Task: estimate the r2SCAN+rVV10 result for La₄NiO₈ (Cmmm).
Answer: conduction-band effective mass 2.19 m0

Task: estimate the PBEsol result for ordered ZnSe₀.₅Te₀.₅ (P3m1).
Answer: conduction-band effective mass 0.10 m0

Task: estimate the r²SCAN result for beta-beryllia.
Answer: conduction-band effective mass 0.58 m0

Q: What does r2SCAN+rVV10 give for BrFGe (C2/m) (remark: doubtful)?
A: The conduction-band effective mass is 0.57 m0.

Task: estimate the LDA+SOC result for helium (He) (Im-3m).
Answer: conduction-band effective mass 1.25 m0

Task: estimate the r2SCAN+D3(BJ) result for C₄H₄FN₃O (P2₁/c).
Answer: conduction-band effective mass 3.14 m0

Q: What does TM give for Ac₂H₄S (R-3m)?
A: The conduction-band effective mass is 0.60 m0.

Q: What does MS1 give for O₉Pb₃SrTa₂ (P-3m1) (remark: doubtful)?
A: The conduction-band effective mass is 0.51 m0.

Q: What does r²SCAN give for Y3Sc3Ta2O14 (C2)?
A: The conduction-band effective mass is 1.31 m0.

Task: estimate the r²SCAN result for CaIn₂O₆Si (Cc).
Answer: conduction-band effective mass 0.37 m0

Task: estimate the PBEsol result for NaSbO3 (Cmcm) (+2% uniaxial strain along [010], other dimensions held).
Answer: conduction-band effective mass 0.50 m0

Q: What does PBEsol give for CdHg₃Mg₄S₂Se₆ (Cm) (ε_[010] = +2%, uniaxial) (remark: doubtful: the gap is so narrow that the bands may be inverted)?
A: The conduction-band effective mass is 0.06 m0.